Relaxed structures from a DFT study of Hf on Ga's site near the interface of amorphous HfO2 on amorphous InGa3Zn2O8

They can include metastable forms and reference structures, such as a clean host or a free molecule. Learned potentials proposed many of the starting structures, and made any amorphous part.

A periodic cell (Ga29Hf41In10O160Zn20, net moment 1 μB), relaxed in HSE06:
260
Lattice="11 0 0 0 11 0 0 0 25.96" pbc="T T T"
O 6.226 8.444 0.024
Ga 0.893 4.872 0.119
O 0.639 1.364 0.387
Ga 1.78 9.389 0.542
O 4.269 -0.001 0.641
O 4.51 5.76 0.734
O 10.266 5.886 0.857
O 0.366 8.185 0.885
O 3.391 8.461 0.887
Zn 4.783 1.894 0.982
In 9.771 2.439 1.083
O 7.783 9.937 1.276
O 1.788 5.559 1.621
Zn 7.327 0.833 1.684
O 7.168 5.828 1.754
Zn 7.041 8.006 1.79
In 9.829 9.822 1.794
O 1.093 10.414 1.94
Ga 1.427 1.316 2.139
O 6.244 2.618 2.126
Zn 5.679 4.545 2.106
Ga 4.487 9.784 2.062
O 3.168 2.053 2.169
Ga 8.98 5.641 2.259
Ga 0.513 6.816 2.259
O 0.599 3.051 2.396
O 8.913 7.68 2.439
O 9.351 0.883 2.46
O 8.941 3.78 2.524
In 3.462 6.758 2.454
Zn 2.583 3.85 2.716
O 5.196 8.085 2.836
O 5.8 0.042 2.922
O 1.726 7.873 3.129
O 4.189 4.897 3.364
O 10.496 5.819 3.476
O 3.374 10.188 3.47
Zn 7.602 2.86 3.582
Zn 4.082 1.031 3.685
Ga 1.544 9.69 3.721
Ga 0.096 4.096 3.871
O 10.339 9.66 3.895
O 1.191 0.779 4.083
Ga 6.753 10.645 4.425
In 10.104 0.805 4.498
In 9.091 8.048 4.511
O 1.828 4.346 4.555
O 7.09 8.872 4.639
Ga 5.413 7.902 4.694
O 8.031 0.95 4.929
O 3.441 6.885 4.872
O 10.204 2.983 5.027
O 6.627 3.589 5.027
O 3.706 2.029 5.229
Ga 3.435 5.04 5.171
O 8.632 6.199 5.38
O 5.873 6.41 5.617
O 1.68 9.337 5.571
Ga 7.175 5.146 5.681
O 5.853 0.209 5.929
In 1.954 1.297 6.021
Ga 2.745 7.997 6.13
Zn 5.095 2.918 6.162
O 4.568 8.661 6.335
O 9.85 8.179 6.476
O 10.838 0.433 6.587
Ga 7.426 1.061 6.745
Zn 0.162 9.486 6.735
Ga 10.466 3.334 6.805
O 4.098 4.533 6.846
Ga 4.739 10.355 7.087
O 1.131 2.732 7.295
O 3.047 0.028 7.404
O 10.495 5.076 7.363
Hf 9.074 6.623 7.409
Zn 5.617 7.166 7.372
O 7.665 5.111 7.494
O 6.31 2.281 7.563
O 9.099 2.333 7.615
O 2.043 7.381 7.712
O 8.309 10.764 7.782
O 7.382 7.715 8.094
Ga 9.892 0.659 8.232
Zn 0.935 5.843 8.319
O 5.781 10.405 8.581
O 0.449 9.835 8.713
In 7.655 3.507 8.77
Ga 4.2 4.614 8.811
Ga 7.429 9.427 8.839
O 4.562 6.615 8.889
Ga 2.244 10.355 8.932
Zn 1.754 2.629 9.046
Zn 5.438 1.465 9.164
O 3.758 2.822 9.167
O 10.226 6.892 9.221
Ga 2.856 7.368 9.452
O 2.384 5.435 9.622
O 3.481 9.152 9.579
O 5.946 4.546 9.732
O 1.96 0.777 10.015
Ga 10.74 8.68 10.021
O 9.881 0.983 10.071
O 7.135 1.978 10.126
O 8.94 9.297 10.106
In 6.261 6.577 10.241
O 8.854 4.116 10.508
O 6.412 8.784 10.45
O 1.366 7.827 10.616
Ga 9.551 5.836 10.671
Ga 4.866 9.839 10.704
O 4.831 0.654 10.791
O 1.06 3.149 10.756
Ga 8.289 0.89 11.048
Zn 0.471 0.433 11.15
O 8.124 6.83 11.098
In 3.34 1.962 11.223
Ga 1.817 4.77 11.426
Zn 7.178 3.437 11.584
O 3.502 3.975 11.728
O 10.963 5.337 11.708
Ga 7.945 8.766 11.652
O 5.041 6.65 11.916
O 0.081 9.58 11.857
In 10.243 3.126 12.039
O 7.689 10.629 12.228
O 4.538 9.346 12.418
O 8.31 2.065 12.531
Ga 1.137 8.015 12.5
Ga 4.691 5.022 12.556
O 10.966 1.28 12.836
O 2.101 6.299 12.841
O 2.806 0.929 12.939
O 6.201 4.104 13.014
Zn 5.703 8.028 13.218
O 1.263 3.708 13.341
O 7.609 8.17 13.334
O 10.598 7.402 13.433
Zn 10.372 10.389 13.472
Zn 3.444 10.203 13.632
O 9.697 4.179 13.825
Hf 0.241 5.506 13.877
Hf 7.409 0.785 14.102
Hf 1.55 1.929 14.102
O 2.107 8.603 14.062
O 4.278 5.212 14.406
Zn 8.923 7.447 14.535
O 5.723 2.006 14.739
Hf 3.172 6.905 14.714
O 8.918 10.663 14.741
O 4.92 7.907 14.989
Hf 5.727 3.997 15.069
O 0.525 10.778 15.064
O 6.112 10.592 15.274
O 8.466 2.114 15.351
O 1.651 5.665 15.373
O 3.022 2.415 15.506
O 3.29 10.555 15.533
O 7.321 5.033 15.621
O 10.069 5.927 15.626
O 0.398 2.182 15.765
Hf 9.13 4.066 15.822
Hf 9.94 0.833 16.107
Hf 4.593 0.954 16.123
O 7.956 7.883 16.155
Hf 1.57 9.442 16.154
Hf 6.162 8.841 16.43
O 2.701 7.662 16.604
O 10.99 8.094 16.715
O 5.404 3.956 17.063
O 10.954 4.102 17.068
Hf 0.672 6.187 17.079
Hf 1.824 2.972 17.152
O 10.1 10.371 17.503
O 5.946 1.2 17.612
O 5.49 7.175 17.573
O 8.444 4.263 17.742
Hf 9.13 8.481 17.743
Hf 6.847 5.601 17.82
O 9.532 1.829 17.882
O 3.495 1.86 17.89
O 4.931 9.707 17.904
O 7.48 9.675 17.902
O 2.145 10.073 17.898
O 2.173 4.814 18.008
Hf 3.687 8.068 18.431
O 1.052 1.756 18.561
O 8.243 6.832 18.688
Hf 5.272 2.822 18.806
Hf 10.058 3.643 18.912
O 10.757 5.753 18.919
O 1.664 7.501 18.989
Hf 10.082 0.417 19.246
Hf 6.408 10.929 19.202
Hf 2.677 0.482 19.313
O 6.11 4.73 19.456
O 10.137 8.418 19.543
O 3.839 6.429 19.661
O 6.913 2.083 19.799
Hf 1.786 5.612 19.911
O 4.63 0.927 19.983
O 3.275 9.409 20.08
O 8.363 10.8 20.096
O 0.782 10.774 20.178
O 0.744 3.888 20.317
O 8.884 4.523 20.31
O 4.189 3.437 20.434
O 9.884 2.07 20.451
Hf 9.462 6.508 20.451
Hf 0.968 8.76 20.495
O 6.138 9.744 20.908
O 2.373 1.586 21.126
Hf 4.738 5.322 21.178
Hf 7.569 3.282 21.268
O 0.412 6.787 21.269
O 8.05 7.687 21.323
Hf 0.575 2.28 21.514
O 2.662 5.59 21.738
Hf 8.09 9.637 21.782
Hf 4.377 9.052 21.856
O 10.258 9.463 21.913
Hf 4.213 2.005 21.992
O 6.63 4.926 22
O 5.282 7.185 22.005
O 2.291 8.439 22.12
O 6.221 2.158 22.506
O 9.128 5.762 22.534
O 4.251 10.966 22.52
O 8.685 2.82 22.907
O 4.239 3.973 22.895
Hf 7.219 6.702 22.955
O 0.486 3.462 23.115
Hf 1.645 6.775 23.052
O 0.423 0.947 23.223
O 8.653 10.768 23.448
O 7.133 8.746 23.451
Hf 10.654 10.165 23.701
Hf 9.678 4.342 23.824
O 3.17 1.712 24.004
O 0.374 8.234 23.955
O 4.245 8.926 24.007
Hf 7.103 2.231 24.401
O 3.091 6.358 24.407
O 0.307 5.81 24.473
O 5.773 5.989 24.468
Hf 3.925 10.864 24.549
O 6.085 0.334 24.701
Hf 1.281 2.173 24.66
Hf 4.148 4.496 24.768
O 8.397 6.747 24.787
O 1.913 10.328 24.948
O 8.03 3.997 25.007
Hf 7.495 9.947 25.106
Hf 10.182 7.393 25.325
O 5.43 3.029 25.395
O 2.337 3.825 25.445
Hf 4.599 7.473 25.363
O 9.598 9.441 25.42
O 10.681 3.52 25.515
Zn 7.18 5.522 25.804
O 8.23 1.342 25.873

A periodic cell (Ga59Hf81In20O320Zn40, charge +1), relaxed in HSE06:
520
Lattice="11 11 0 -11 11 0 0 0 25.96" pbc="T T T"
O -4.771 8.425 0.022
O 6.224 8.441 0.041
Ga 0.899 15.868 0.113
Ga 0.857 4.86 0.161
O 0.635 1.359 0.4
O 0.637 12.354 0.403
Ga -9.216 9.384 0.558
Ga 1.78 9.384 0.554
O 4.516 5.761 0.745
O -6.713 10.987 0.66
O 4.271 11.004 0.661
O 4.487 16.756 0.742
O -0.725 5.861 0.926
O 0.428 8.149 0.867
O -7.606 8.452 0.903
O 3.407 8.471 0.905
O -0.738 16.886 0.867
O 0.362 19.187 0.903
Zn -6.222 12.887 0.984
Zn 4.763 12.901 0.984
In -1.243 2.455 1.099
In -1.224 13.424 1.094
O 7.776 9.934 1.301
O -3.268 9.961 1.277
O 1.818 5.532 1.645
O 1.78 16.548 1.628
O -3.835 5.849 1.699
Zn -3.693 11.84 1.68
Zn 7.312 11.838 1.691
Zn -3.94 7.963 1.767
Zn 7.043 8.006 1.797
In -1.213 9.787 1.821
In 9.83 9.833 1.795
O -3.827 16.823 1.759
O -9.909 10.412 1.957
O 1.056 10.391 1.96
Ga -6.498 9.772 2.08
Ga 4.475 9.784 2.077
Ga -9.576 12.319 2.141
O -4.761 13.614 2.141
O 6.205 13.632 2.133
Zn -5.323 15.546 2.083
Zn 5.67 15.587 2.061
Ga 0.503 6.79 2.25
Ga 1.412 12.293 2.152
O -7.828 13.045 2.182
O 3.15 13.039 2.192
Ga -2.021 16.633 2.263
Ga 0.505 17.803 2.266
O 0.603 3.047 2.402
In 3.457 6.762 2.449
O -2.015 7.768 2.354
O 0.589 14.027 2.414
O -2.088 3.748 2.535
Ga -2.115 5.636 2.527
O -1.657 11.862 2.476
O 9.355 11.877 2.466
O -2.055 14.77 2.543
In 3.456 17.763 2.451
O -2.092 18.673 2.458
Zn 2.611 3.856 2.703
Zn 2.569 14.848 2.709
O -5.798 8.074 2.853
O 5.195 8.088 2.854
O 5.793 11.047 2.948
O -5.209 11.047 2.957
O 1.724 7.86 3.128
O 1.714 18.859 3.145
O 4.216 4.912 3.372
O 4.181 15.896 3.364
O -0.405 5.815 3.538
O -7.632 10.177 3.473
O 3.356 10.177 3.49
O -0.512 16.804 3.485
Zn -3.41 13.871 3.587
Zn 7.534 13.924 3.579
Ga -9.459 9.684 3.726
Ga 1.521 9.657 3.727
Zn -6.929 12.016 3.696
Zn 4.064 12.026 3.699
Ga 0.161 4.095 3.89
Ga 0.079 15.077 3.876
O -0.675 20.668 3.903
O -0.716 9.625 3.963
O 1.165 11.746 4.093
O -9.812 11.782 4.098
O -2.811 6.036 4.3
Ga -4.257 10.638 4.449
Ga 6.749 10.642 4.442
In -1.969 7.95 4.496
In -0.918 11.761 4.504
In 10.101 11.831 4.493
In -1.91 19.049 4.516
O 1.895 4.275 4.579
O 1.813 15.355 4.552
Ga -5.571 7.866 4.707
Ga 5.407 7.898 4.701
O -3.923 8.872 4.672
O 7.085 8.871 4.659
O 3.443 6.89 4.886
O -2.975 11.938 4.949
O 8.038 11.926 4.945
O 3.469 17.897 4.87
O -0.755 2.989 5.034
O -0.796 13.949 5.035
O -4.369 14.58 5.049
O 6.608 14.559 5.088
Ga 3.468 5.046 5.172
Ga 3.415 16.052 5.154
O -7.285 12.995 5.255
O 3.669 12.976 5.269
O -2.378 17.196 5.382
Ga -3.782 5.187 5.557
O 5.869 6.41 5.629
O -9.323 9.331 5.571
O 1.6 9.296 5.583
O -5.106 6.428 5.712
Ga -3.832 16.144 5.695
O 5.847 11.221 5.939
O -5.143 11.22 5.95
In 1.915 12.208 6.023
In -9.067 12.334 6.022
Ga 2.737 8.014 6.128
Ga 2.759 19.006 6.128
Zn -5.901 13.893 6.18
Zn 5.055 13.922 6.16
O -6.434 8.674 6.342
O 4.564 8.674 6.329
O -1.292 7.907 6.453
O -1.14 19.166 6.47
O -0.166 0.428 6.582
O -0.2 11.317 6.565
Zn -0.001 9.312 6.683
Ga 7.41 12.093 6.736
Zn 0.163 20.484 6.738
Ga -0.544 3.435 6.801
O 4.123 4.529 6.846
Ga -3.558 12.044 6.77
Ga -0.554 14.299 6.81
O 4.041 15.53 6.824
Ga -6.269 10.365 7.092
Ga 4.737 10.362 7.097
O 1.09 2.732 7.31
O -3.055 5.186 7.272
O -0.457 5.182 7.277
O 1.077 13.62 7.306
Zn -5.345 7.217 7.413
Zn 5.619 7.184 7.376
O -7.962 11.044 7.394
O 3.024 10.974 7.387
O -0.505 16.041 7.367
Hf -1.922 17.614 7.407
O -3.32 16.096 7.5
O -1.899 2.38 7.582
Ga -1.879 6.612 7.621
O -4.683 13.267 7.58
O -1.916 13.277 7.606
O 6.311 13.32 7.554
O 2.056 7.421 7.721
O 2.033 18.379 7.693
O -2.689 10.712 7.781
O 8.297 10.802 7.778
O 7.393 7.729 8.06
O -3.607 7.628 8.24
Ga -1.09 11.588 8.223
Ga 9.879 11.716 8.194
Zn 0.926 5.893 8.295
Zn 0.925 16.847 8.313
O -5.216 10.386 8.579
O 5.779 10.413 8.586
In -3.323 3.61 8.675
O 0.395 9.802 8.667
O 0.47 20.821 8.703
Ga 4.21 4.623 8.809
Ga 7.437 9.436 8.819
In -3.341 14.495 8.78
Ga 4.193 15.66 8.765
O -6.467 6.647 8.884
O 4.571 6.625 8.887
Ga -3.566 9.393 8.861
Ga 2.2 10.314 8.907
Ga -8.755 10.374 8.926
Zn 1.758 2.658 9.041
Zn 1.778 13.631 9.027
O 3.769 13.862 9.148
O -0.805 6.895 9.222
Zn -5.55 12.457 9.175
Zn 5.463 12.541 9.173
O -7.242 13.835 9.158
O -0.767 17.885 9.21
Ga 2.845 18.381 9.437
Ga 2.861 7.373 9.455
O 5.998 15.629 9.545
O 2.385 5.454 9.606
O -7.528 9.166 9.566
O 3.47 9.158 9.579
O 2.371 16.437 9.601
O -5.048 15.555 9.718
Ga -0.284 8.683 10.025
O -9.048 11.796 10
O 1.955 11.757 9.972
O -1.103 11.966 10.049
O 9.89 11.992 10.03
Ga -0.251 19.683 10.01
O -2.065 9.31 10.136
O 8.95 9.297 10.076
O -3.855 12.972 10.14
O 7.167 13.06 10.085
In -4.689 6.626 10.188
In 6.262 6.58 10.25
O -2.146 4.157 10.448
O 6.419 8.788 10.424
O -4.585 8.821 10.485
O -2.137 15.113 10.496
O 1.346 7.828 10.6
O 1.366 18.821 10.608
Ga -1.454 5.861 10.684
Ga -6.15 9.843 10.708
Ga 4.878 9.873 10.669
Ga -1.443 16.834 10.668
O 1.082 3.165 10.757
O -6.194 11.657 10.78
O 4.833 11.691 10.762
O 1.109 14.129 10.757
Ga -2.682 11.89 11.05
Ga 8.292 11.938 11.004
Zn -10.537 11.434 11.127
Zn 0.492 11.441 11.148
O -2.867 17.837 11.077
O -2.868 6.845 11.168
In -7.674 12.98 11.22
In 3.321 12.976 11.206
Ga 1.828 4.798 11.417
Ga 1.836 15.776 11.418
Ga 7.95 8.794 11.624
Zn -3.794 14.433 11.605
Zn 7.247 14.477 11.567
O 3.512 3.996 11.71
O -0.036 5.336 11.703
Ga -3.057 8.781 11.689
O 3.529 14.993 11.7
O -0.028 16.315 11.693
O 0.082 20.58 11.838
O -5.914 6.648 11.868
O 5.044 6.66 11.917
O 0.088 9.589 11.852
In -0.722 3.139 12.043
In -0.73 14.131 12.05
O -3.3 10.649 12.241
O 7.684 10.666 12.173
O -6.498 9.327 12.409
O 4.567 9.382 12.389
Ga 1.136 8.023 12.493
O -2.652 13.072 12.526
O 8.36 13.087 12.498
Ga 4.719 16.037 12.532
Ga 1.143 19.014 12.493
Ga 4.7 5.029 12.559
O -0.005 1.279 12.817
O 2.103 6.306 12.822
O -0.02 12.279 12.826
O 2.107 17.299 12.828
O -8.172 11.944 12.941
O 2.805 11.928 12.915
O -4.792 15.107 13.014
O 6.219 15.098 12.979
Zn -5.308 8.02 13.203
Zn 5.713 8.056 13.204
O 1.266 3.711 13.344
O 7.623 8.201 13.305
O 1.271 14.703 13.334
O -0.402 7.409 13.422
O -3.406 8.207 13.375
O -0.402 18.392 13.406
Zn -0.615 10.396 13.476
Zn 10.394 10.402 13.459
Zn -7.553 10.209 13.639
Zn 3.46 10.207 13.617
O -1.299 4.192 13.815
O -1.297 15.187 13.824
Hf 0.246 5.517 13.876
Hf 0.25 16.506 13.877
O 2.121 8.61 14.043
Hf 1.564 1.931 14.107
Hf -3.579 11.787 14.114
Hf 7.415 11.788 14.079
Hf 1.566 12.923 14.106
O 2.102 19.6 14.06
O 4.282 5.219 14.402
O 4.299 16.228 14.377
Zn -2.082 7.441 14.54
Zn -2.068 18.473 14.517
Hf 3.183 6.918 14.71
O -2.067 10.668 14.748
O 8.927 10.67 14.709
O -5.265 13.013 14.744
O 5.734 13.008 14.714
Hf 3.176 17.91 14.714
O -6.081 7.917 14.98
O 4.932 7.921 14.972
Hf 5.738 15.001 15.048
O -10.469 10.778 15.057
O 0.543 10.788 15.059
Hf -5.274 15.002 15.078
O -4.88 10.599 15.277
O 6.133 10.599 15.264
O 8.471 13.115 15.329
O 1.657 5.683 15.366
O -2.519 13.12 15.353
O 1.66 16.662 15.37
O -7.708 10.562 15.534
O 3.305 10.565 15.519
O -7.969 13.425 15.509
O 3.036 13.424 15.494
O -3.671 5.036 15.598
O -0.927 5.932 15.62
O -3.679 16.037 15.625
O -0.921 16.932 15.621
O 0.404 2.177 15.764
Hf -1.865 4.068 15.812
O 0.413 13.187 15.763
Hf -1.867 15.078 15.825
Hf -1.046 11.84 16.114
Hf 9.941 11.832 16.097
Hf -6.4 11.958 16.127
Hf 4.606 11.966 16.111
O -3.031 18.901 16.137
O -3.044 7.87 16.168
Hf -9.431 9.443 16.159
Hf 1.581 9.448 16.153
Hf -4.833 8.842 16.43
Hf 6.169 8.845 16.43
O 2.718 7.675 16.597
O 2.703 18.665 16.602
O 0.001 8.098 16.712
O -0.005 19.094 16.715
O 5.412 14.945 17.036
O -0.041 4.105 17.059
Hf 0.676 6.188 17.08
O -5.595 14.953 17.069
O -0.044 15.104 17.07
Hf 0.677 17.186 17.081
Hf 1.827 2.973 17.157
Hf 1.834 13.978 17.151
O -0.89 10.373 17.505
O 10.102 10.372 17.494
O -5.513 7.176 17.563
O 5.497 7.171 17.563
O -5.052 12.2 17.62
O 5.952 12.197 17.608
O -2.553 4.266 17.726
Hf -1.864 8.484 17.745
O -2.552 15.262 17.745
Hf -1.867 19.48 17.741
Hf -4.147 5.61 17.806
Hf -4.154 16.594 17.829
O -1.468 1.828 17.871
O -6.063 9.706 17.907
O -3.514 9.678 17.901
O 4.939 9.7 17.91
O 7.484 9.673 17.902
O -8.852 10.074 17.901
O 2.155 10.083 17.891
O -1.462 12.826 17.89
O -7.504 12.859 17.894
O 3.504 12.863 17.88
O 2.174 4.816 18.009
O 2.176 15.818 18.01
Hf -7.314 8.07 18.433
Hf 3.693 8.064 18.435
O 1.05 1.76 18.564
O 1.064 12.766 18.56
O -2.756 6.834 18.69
O -2.756 17.832 18.686
Hf -5.728 13.818 18.817
Hf 5.279 13.826 18.796
Hf -0.941 3.642 18.905
O -0.242 5.753 18.917
Hf -0.936 14.64 18.918
O -0.241 16.753 18.923
O 1.668 7.501 18.989
O 1.663 18.503 18.992
Hf -4.593 10.923 19.208
Hf 6.407 10.926 19.201
Hf 10.079 11.417 19.24
Hf -0.924 11.41 19.254
Hf -8.324 11.482 19.319
Hf 2.678 11.488 19.308
O 6.095 15.743 19.429
O -0.862 8.421 19.547
O -4.887 15.723 19.465
O -0.864 19.419 19.545
O 3.843 6.425 19.663
O 3.836 17.434 19.66
O -4.088 13.08 19.81
O 6.913 13.086 19.797
Hf 1.784 5.613 19.917
Hf 1.783 16.612 19.915
O -6.372 11.926 19.99
O 4.63 11.926 19.98
O -7.726 9.411 20.086
O 3.271 9.404 20.085
O -2.639 10.794 20.107
O 8.362 10.8 20.099
O -10.224 10.774 20.177
O 0.783 10.774 20.174
O 0.74 3.889 20.32
O -2.126 4.518 20.289
O 0.744 14.887 20.329
O -2.113 15.521 20.317
O -1.119 2.071 20.445
Hf -1.54 6.501 20.448
O -6.811 14.436 20.446
O 4.193 14.434 20.426
Hf 0.968 8.761 20.504
O -1.11 13.065 20.456
Hf -1.539 17.508 20.453
Hf 0.966 19.762 20.498
O -4.862 9.74 20.915
O 6.135 9.744 20.91
O -8.63 12.584 21.134
O 2.376 12.581 21.13
Hf 4.731 5.323 21.19
Hf 4.739 16.32 21.168
O 0.409 6.785 21.272
O -2.945 7.683 21.328
Hf -3.436 14.285 21.275
Hf 7.584 14.27 21.272
O 0.408 17.788 21.274
O -2.949 18.688 21.33
Hf 0.571 2.279 21.516
Hf 0.578 13.27 21.521
O 2.659 5.598 21.746
O 2.662 16.593 21.74
Hf -2.908 9.629 21.793
Hf 8.084 9.638 21.786
Hf -6.622 9.049 21.863
Hf 4.371 9.051 21.86
O -0.738 9.462 21.926
O -0.749 20.466 21.921
O -4.371 4.916 21.985
O -5.721 7.178 22.008
O 5.279 7.187 22.011
Hf -6.791 13.003 22.004
Hf 4.219 13.001 21.985
O -4.375 15.928 22.008
O 2.28 8.441 22.137
O 2.289 19.441 22.126
O -1.877 5.734 22.511
O -6.749 10.964 22.533
O 4.252 10.964 22.528
O 6.226 13.15 22.51
O -4.785 13.166 22.521
O -1.876 16.761 22.55
O -2.301 2.798 22.904
Hf -3.782 6.69 22.95
O -2.319 13.814 22.914
O -6.772 14.972 22.908
O 4.237 14.963 22.886
Hf -3.785 17.704 22.961
O 0.493 3.459 23.119
Hf 1.627 6.774 23.067
O 0.491 14.449 23.127
Hf 1.645 17.777 23.053
O 0.426 0.942 23.231
O 0.422 11.932 23.236
O -3.878 8.735 23.452
O 7.121 8.749 23.455
O -2.344 10.747 23.473
O 8.647 10.765 23.464
Hf -0.35 10.147 23.724
Hf -0.353 21.168 23.707
Hf -1.318 4.338 23.82
Hf -1.318 15.332 23.825
O 0.354 8.218 23.983
O -6.757 8.921 24.016
O 4.242 8.926 24.015
O -7.827 12.711 24.025
O 3.171 12.709 24.013
O 0.371 19.238 23.965
O 3.082 6.36 24.42
Hf -3.903 13.244 24.415
Hf 7.107 13.219 24.401
O 3.088 17.349 24.409
O 0.292 5.795 24.49
O -5.227 5.973 24.475
O 5.766 5.993 24.474
O 0.305 16.81 24.481
Hf -7.07 10.86 24.561
Hf 3.931 10.866 24.558
Hf 1.277 2.171 24.671
O -4.907 11.34 24.717
O 6.085 11.323 24.715
Hf 1.282 13.157 24.669
Hf 4.126 4.496 24.779
O -2.589 6.73 24.759
Hf 4.15 15.484 24.757
O -2.612 17.782 24.802
O -2.971 3.979 24.985
O -9.075 10.326 24.972
O 1.921 10.334 24.97
O -2.974 15.017 25.001
Hf -3.513 9.932 25.114
Hf 7.492 9.935 25.117
Hf -0.818 18.395 25.334
Hf -0.821 7.364 25.378
Hf -6.398 7.458 25.361
Hf 4.596 7.474 25.363
O -5.577 14.04 25.42
O 5.426 14.019 25.397
O -1.4 20.451 25.447
O -0.331 3.501 25.516
O 2.321 3.825 25.465
O -1.409 9.429 25.468
O -0.319 14.516 25.527
O 2.341 14.815 25.454
Zn -3.772 5.512 25.793
Zn -3.82 16.54 25.802
O 8.216 12.344 25.901
O -2.769 12.381 25.895
